{"compound": "corundum (alumina)", "system": "Ge_Al-O_i complex, charge 0, spin 1/2, about C1 symmetry, nucleus: Ge with 6 O at 1.83 to 2.03 Å, part of the defect, 2.77 Å from the atom with the most spin", "method": "DD-PBE0 on HSE06 geometries", "remark": "this charge is never the stable one; the isotropic part lacks core polarization", "isotropic ⁷³Ge hyperfine constant [MHz]": 8.90, "⁷³Ge anisotropic hf coupling A_aniso (A∥ = A_iso + 2A_aniso) [MHz]": 0.24}
{"compound": "diamond-cubic germanium", "space_group": "Fd-3m", "system": "Cd_Ge center, at the measured lattice, charge 0, spin 1, about C3v symmetry, nucleus: Ge with 4 Ge at 2.44 to 2.45 Å, 3.93 Å from the atom with the most spin, mean of 3 alike", "method": "DD-PBE0 on HSE06 geometries", "remark": "probably depends on the cell's size; sensitive to the k-mesh; the isotropic part lacks core polarization", "isotropic ⁷³Ge hyperfine constant [MHz]": -0.94, "⁷³Ge anisotropic hf coupling A_aniso (A∥ = A_iso + 2A_aniso) [MHz]": -0.64}
{"compound": "cubic yttrium oxide", "space_group": "Ia-3", "system": "Ge_Y-Ge_Y complex, charge -1, spin 1/2, on the Y site with 6 O at a mean 2.28 Å and the Y site with 6 O at a mean 2.28 Å, about C1 symmetry, nucleus: Ge with 3 O at 1.78 to 1.87 Å, part of the defect and with the most spin", "method": "r2SCAN on HSE06 geometries", "remark": "this charge is never the stable one; the isotropic part lacks core polarization", "isotropic ⁷³Ge hyperfine constant [MHz]": -769, "⁷³Ge anisotropic hf coupling A_aniso (A∥ = A_iso + 2A_aniso) [MHz]": -18.3}
{"compound": "zinc-blende SiGe", "system": "W_i center, an ordered alloy, charge +1, spin 1/2, about C3v symmetry, nucleus: Ge with 4 Si at 2.40 to 2.52 Å and 1 W at 2.79 Å, 2.79 Å from the atom with the most spin, mean of 3 alike", "method": "HSE", "remark": "sensitive to the k-mesh; the isotropic part lacks core polarization", "isotropic ⁷³Ge hyperfine constant [MHz]": -3.33, "⁷³Ge anisotropic hf coupling A_aniso (A∥ = A_iso + 2A_aniso) [MHz]": -4.45}